First-principles data

r2SCAN+rVV10 gives Mg_2 cluster on β-Si3N4(10-10) with 4.5 NH2 and 4.5 NH groups per nm² (minimum-energy piled-up or vertical arrangement) a shortest Mg-Mg distance in the cluster of 3.31 Å, a closest contact with a surface N atom of 2.30 Å, a total Bader charge of the cluster of 0.31 e, a Hirshfeld net spin population N↑ − N↓ of the cluster of 0.0 μ_B and an adhesion energy relative to the free cluster frozen in its supported geometry (positive = bound) of 0.87 eV.